Computed values

gaseous Be2Cl4 in the saturated vapor over solid BeCl2, framework structure in space group I41/acd, primitive cell of 16 formula units
functional: PBE0-D4//rev-vdW-DF2
remark: the same calculation in rev-vdW-DF2 missed its lab check on differences between like compounds; melting and decomposition are ignored
amount fraction at the temperature at which the equilibrium vapour pressure is 1 Torr: 0.39

Cu(111) loaded with 9.1 Cl per nm², starting from the bare surface, one impact of a neutral 15 eV Ar atom, θ = 0°, aim point 0.1 Å from the topmost Cu atom, impact parameters 1.83 Å to Cl at 1.6 Å above the top and 1.97 Å to Cl at 1.6 Å above the top, T = 0 K, depth positive below the host's topmost atom and negative above
functional: r²SCAN molecular dynamics
remark: one trajectory, not a mean
potential energy change ΔV at 320.7 fs along the trajectory: 3.14 eV
potential energy change ΔV at 360.9 fs along the trajectory: 3.95 eV

electron-induced loss of a singly charged chlorine cation from gas-phase TiCl₃(O₂CH) leaving neutral TiCl₂(O₂CH) and 2 free electrons
functional: CCSD(T)//ωB97X-D3(BJ)
remark: not checked against measurements; some of this molecule's thresholds have a large triples correction
Eth (thermochemical, 0 K): 16.25 eV

amorphous In₂O₃, O atom (bonded to 3 In; 3.61 Å from the defect) at two interstitial H from a split H2 (charge 0; as one H on metal and a hydroxyl; the metals nearest to either H are In at 1.9 Å, In at 2.1 Å, In at 2.6 Å, In at 2.6 Å and In at 3.1 Å)
functional: r²SCAN
remark: such values missed their lab check; a learned potential made the glass; includes a lasting rearrangement of the glass
¹⁷O quadrupolar coupling constant C_Q: 2.55 MHz
electric-field-gradient (EFG) asymmetry η: 0.35